formula	space group	case	theory	remark	result	measured
SnZnCo₄Mg₃Ge₃(001) slab	No. 129	slab: large	r2SCAN	-	adsorption energy of C by r2SCAN 4.22 eV; adsorption energy of CH3 by r2SCAN 0.58 eV; adsorption energy of C less that of CH3 by r2SCAN 3.64 eV	-
ScFe₁₅CaGe₇O₃₂	No. 1	-	r2SCAN+U	-	volume 11.0 Å³/atom	-
Be₃CaO₄(202̄3) slab	No. 190	-	r2SCAN	-	surface energy 1.13 J/m2	-
K5Mo2O8(OH)·H2O	P21/m	-	r2SCAN	-	volume 17.3 Å³/atom	-
K3Sr2Ca2Bi3F20	Cmmm	(010) surface	r2SCAN	-	surface energy 0.30 J/m2	-
MnHfO4(AsO4)	P21/m	-	DD-r2SCANH with spin-orbit coupling	-	theoretical band gap 4.30 eV	-
MgLiSb	No. 186	-	r2SCAN+rVV10	-	volume 24.1 Å³/atom	-
Ru₂PbAgO₇	No. 74	neutral missing oxygen atom	PBEsol	-	change of the net moment by a vacancy 0.00 μB	-
Cd3PtS4	P-43m	-	r2SCAN+rVV10	-	magnetic moment 0.00 μB/atom	-
Ti₄Hf₂GaBiO₁₆(100) slab	No. 3	-	r2SCAN+rVV10	a learned potential puts a cut that couldn't be used 0.19 J/m² lower	semilocal electron affinity 4.45 eV; semilocal ionisation energy 6.55 eV	-
BaAg2SiS4	I222	(101) surface	r2SCAN+rVV10	-	surface energy 0.63 J/m2	-
MnSmSb₂	No. 129	-	r2SCAN	4f moments left out; the magnetic order is undecided	largest atomic moment 4.14 μB; magnetisation 0.00 T; size of the spin polarisation at Fermi level 0.00 %; lead of parallel spins over the best other order -3 meV per magnetic atom	-
Ga₂SrBaLi₂N₄	No. 14	-	r2SCAN+rVV10	-	formation energy -0.74 eV/atom	-
ZnCo₄B₄	No. 71	-	r2SCAN	-	density 7.50 g/cm³; energy above competing phases 62 meV/atom; cohesive energy 5.21 eV/atom; states at Fermi level 0.30 per eV per atom	-
GaBH4	F-43m	-	r2SCAN+rVV10	-	magnetic moment 0.00 μB/atom	-
TlLiNaRbF₆	No. 4	-	r2SCAN	-	density 4.68 g/cm³; energy above competing phases 66 meV/atom; cohesive energy 3.69 eV/atom	-
Rh2GaBi	P4/nmm	-	r2SCAN	-	shear modulus 18 GPa; Young's modulus 48 GPa	-
Ag₂₃PbHgO₃₂P₇(001) slab	No. 1	-	r2SCAN	perhaps lowered by a distortion	surface energy 0.53 J/m2	-
KTlBa5Nb8O26	C2/m	-	r2SCAN	-	volume 15.6 Å³/atom	-
Sn₂Pd	No. 221	-	r2SCAN	-	magnetic moment 0.00 μB/atom	-
SnS₂	No. 227	-	G0W0 with spin-orbit coupling	-	theoretical band gap 2.25 eV	SnS2 (CdI2 type, berndtite, P-3m1): band gap 2.2 eV
ZrTi5N5	Cm	dilute Cu solute	r2SCAN	-	heat of solution of Cu 2.52 eV; heat of solution of Cu at saturation 2.62 eV; change of volume by one atom of Cu 10.1 Å³; excess of the heat at saturation over that from the element 0.10 eV	-
Zn₃₂CuTe₃₂	No. 160	-	r2SCAN	the magnetic order is undecided	magnetic moment 0.01 μB/atom	-
InMn₇Ag₇GdF₄₈	No. 1	-	r2SCAN+U	-	volume 13.2 Å³/atom	-